{"compound": "C", "space_group": "#227", "system": "chromium on a lattice site (Cr_C), charge 0, spin 1, about Td symmetry, nucleus: C with 4 C at 1.54 to 1.56 Å, 2.96 Å from the atom with the most spin, mean of 12 alike", "method": "HSE06", "¹³C hyperfine tensor eigenvalue with the smallest absolute value [MHz]": 0.79, "middle principal component of the carbon-13 HFC tensor (ordered by magnitude) [MHz]": -1.54, "largest-magnitude principal value of the ¹³C hyperfine tensor [MHz]": -1.76, "part of the ¹³C hyperfine constant a_iso due to core-electron spin polarization [MHz]": 0.16}
{"compound": "4H-SiC", "space_group": "#186", "system": "complex formed by aluminum substituting for silicon and magnesium substituting for silicon (Al_Si–Mg_Si), 4H polytype, charge 0, spin 3/2, on the hexagonal site of Si and the quasi-cubic site of Si, about Cs symmetry, nucleus: C with 3 Si at 1.86 to 1.87 Å and 1 Mg at 2.12 Å, 3.53 Å from the atom with the most spin", "method": "HSE06", "¹³C hyperfine tensor eigenvalue with the smallest absolute value [MHz]": -1.21, "middle principal component of the carbon-13 HFC tensor (ordered by magnitude) [MHz]": -2.24, "largest-magnitude principal value of the ¹³C hyperfine tensor [MHz]": 43.5, "part of the ¹³C hyperfine constant a_iso due to core-electron spin polarization [MHz]": -18.4}